Mg3Sn3Se2Te4 [No. 12]
functional: PET-MAD-S 1.6 (machine-learned potential)
bulk modulus: 38 GPa

C18H12N2Se2 [P-1], at 6 GPa
functional: rVV10
density of states within about 0.4 eV of the Fermi level: 0.056 states/eV per atom

Y2ZnIn [No. 123]
functional: DFT (LDA)
density of states within about 0.2 eV of the Fermi level: 0.766 states/eV per atom
mean Fermi velocity: 3.143 10⁵ m/s

Pt2NiAg3 [No. 12]
functional: EAM (force field)
volume: 14.9 Å³ per atom

LuCuNiGe2 [No. 119]
functional: SCAN+rVV10
reflectance at 589 nm: 43.80 %
refractive index at 589 nm: 2.626
extinction coefficient at 589 nm: 2.354
refractive index at 193 nm: 1.752
extinction coefficient at 193 nm: 2.379

LaPtGa2 [No. 65], (010) in-plane biaxial strain of -1.5%
functional: DFT-r2SCAN
density of states within about 0.2 eV of the Fermi level: 0.479 states/eV per atom
energy relative to the unstrained cell: 6.197 meV/atom
mean in-plane stress, positive in tension: -3.088 GPa

ordered Ta0.5Nb0.5W [No. 225]
functional: DFT-PBEsol
elastic constant C44: 71.02 GPa
Poisson's ratio (Hill average): 0.354
longitudinal speed of sound in a polycrystal: 4.786 km/s
transverse speed of sound in a polycrystal: 2.276 km/s
elastic Debye temperature: 299.6 K

CoPtNi2Si4 [No. 107]
functional: MS-B86bl
density of states within about 0.2 eV of the Fermi level: 0.298 states/eV per atom

SrAg4Ge3 [No. 123]
functional: rev-vdW-DF2
density of states within about 0.2 eV of the Fermi level: 0.370 states/eV per atom

Na4BiCo3O8 [No. 166]
functional: PBE+U
volume: 11.7 Å³ per atom

NpSi [No. 11], (100) in-plane biaxial strain of +3%
functional: DFT-HSE06
density of states within about 0.4 eV of the Fermi level: 0.594 states/eV per atom
largest spin moment on one atom: 3.714 μB

BeAg2SiS4 [No. 1]
functional: DFT-HSE06
theoretical band gap: 2.89 eV

RuAu3Al4 [P4/mmm]
functional: MACE-MPA-0 (machine-learned potential)
bulk modulus: 145 GPa

Cd2AlBiO6 [No. 146], in the Cd2GaBiO6 lattice
functional: r2SCAN0
theoretical smallest direct gap: 2.704 eV

Kr [Fm-3m]
functional: N12-SX
theoretical band gap: 8.52 eV
experiment: Kr (solid, Fm-3m): band gap 11.7 eV (from Wannier series limit, n=2 and 3 lines, optical exciton series)

Y2ScAlO6 [R-3], -1.6% uniaxial strain along [0001]
functional: DFT (LDA)
theoretical smallest direct gap: 4.170 eV

LaCoNb2O7Br [P4/mmm]
functional: r2SCAN+SOC
density of states within about 0.4 eV of the Fermi level: 0.238 states/eV per atom
largest spin moment on one atom: 2.634 μB
largest orbital moment on one atom, in size: 0.365 μB

Mg2Al2Se5 [No. 164], at 2 gigapascals
functional: PET-MAD-S 1.6+D3(BJ) (machine-learned potential)
volume: 22.0 Å³ per atom

Cd3Al2S5Se [No. 146]
functional: SevenNet-l3i5 (machine-learned potential)
energy of formation: -0.81 eV per atom

MnCr5 [No. 65]
functional: SevenNet-l3i5 (machine-learned potential)
remark: without LO-TO splitting
top optical phonon: 324 cm⁻¹

Ti4Ru2NiAl9 [No. 99], +2% axial strain in the [001] direction
functional: DFT-r2SCAN
density of states within about 0.4 eV of the Fermi level: 0.640 states/eV per atom
energy relative to the unstrained cell: 1.934 meV/atom
uniaxial stress, positive in tension: 2.389 GPa

RuGe2 [No. 140]
functional: DFT-r2SCAN
elastic constant C33: 294.5 GPa
elastic constant C44: 76.29 GPa
Poisson's ratio (Hill average): 0.296
longitudinal speed of sound in a polycrystal: 5.576 km/s
transverse speed of sound in a polycrystal: 3.003 km/s
elastic Debye temperature: 400.2 K

Al2SbBi [No. 166]
functional: SOGGA
energy of formation: 0.12 eV per atom

NbMn3Ga2C2 [P3m1], spins alternating (11-20) planes
functional: DFT-PBEsol
net moment: 0.00 μB per atom